Calculated properties

| Crystal | Space group | System | Method | Remark | Result | measured |
|---|---|---|---|---|---|---|
| Au1 Fe1 Hf1 Si2 | I-4m2 | - | PBEsol | - | density of states within about 0.2 eV of the Fermi level 0.601 states/eV per atom; shear modulus (Hill average) 72.20 GPa; Young's modulus (Hill average) 191.8 GPa; elastic constant C11 257.5 GPa; elastic constant C12 152.9 GPa; elastic constant C13 136.5 GPa | - |
| Ba2LaCoO6 | Fm-3m | -1% biaxial strain in the (001) plane | PBEsol | - | density of states within about 0.2 eV of the Fermi level 0.519 states/eV per atom; spin polarisation near the Fermi level -99.42 %; largest spin moment on one atom 1.368 μB; energy relative to the unstrained cell 2.911 meV/atom; mean in-plane stress, positive in tension -3.108 GPa | - |
| Ge1 Mn3 | Pm-3m | under uniaxial strain of +3% in the [001] direction | WC | - | density of states within about 0.2 eV of the Fermi level 1.114 states/eV per atom; mean Fermi velocity 1.907 10⁵ m/s; spin polarisation near the Fermi level 57.86 %; largest spin moment on one atom 1.692 μB; magnetocrystalline anisotropy (positive for an easy axis) -0.060 meV/atom; magnetocrystalline anisotropy per volume (positive for an easy axis) -0.815 MJ/m³ | unstrained Ge1 Mn3 (D0_19, P63/mmc): ordered moment = 2.4 μB (for Mn, 77 K, composition Mn3.4Ge); unstrained Ge1 Mn3 (D0_22, I4/mmm): magnetic anisotropy constant = 0.91 MJ/m³ (298 K) |
| Ag1 La1 Ni4 | F-43m | - | r2SCAN | - | density of states within about 0.2 eV of the Fermi level 1.054 states/eV per atom; shear modulus (Hill average) 49.24 GPa; Young's modulus (Hill average) 131.5 GPa; elastic constant C11 188.6 GPa; elastic constant C12 104.9 GPa; elastic constant C44 54.89 GPa | - |
| B4 Nb1 V2 | Immm | - | r2SCAN | - | density of states within about 0.2 eV of the Fermi level 0.372 states/eV per atom | - |
| Pt1 Rh1 V2 | P4/mmm | - | r2SCAN | - | density of states within about 0.2 eV of the Fermi level 0.888 states/eV per atom; mean Fermi velocity 4.048 10⁵ m/s | - |
| Al4 Co2 Ir1 Pt1 | R-3m | - | PBEsol+SOC | - | density of states within about 0.2 eV of the Fermi level 0.381 states/eV per atom; largest spin moment on one atom 0.685 μB; largest orbital moment on one atom, in size 0.017 μB | - |
| B1 La2 Pd4 Pt2 | I4/mmm | ε_biax = +1% in the (001) plane | r2SCAN | - | density of states within about 0.2 eV of the Fermi level 0.451 states/eV per atom; energy relative to the unstrained cell 2.133 meV/atom; mean in-plane stress, positive in tension 1.567 GPa | - |
| Mn1 Pd1 Pt1 Te6 | P312 | - | PBEsol+SOC | - | density of states within about 0.2 eV of the Fermi level 0.568 states/eV per atom; largest spin moment on one atom 2.761 μB; largest orbital moment on one atom, in size 0.085 μB | - |
| Ag1 Cu8 | P-31m | +1% strain along the [1-100] axis, no transverse cell relaxation | TM | doubtful: the k-mesh, or the interpolation on it, may be too coarse | density of states within about 0.2 eV of the Fermi level 0.273 states/eV per atom | - |
| Ru3 V2 Y1 | P4/mmm | at a pressure of 9 GPa | LDA | - | density of states within about 0.2 eV of the Fermi level 0.868 states/eV per atom | - |
| bcc Nb | - | - | GW (G₀W₀@PBEsol) | - | density of states within about 0.2 eV of the Fermi level 1.538 states/eV per atom; mean Fermi velocity 5.455 10⁵ m/s | - |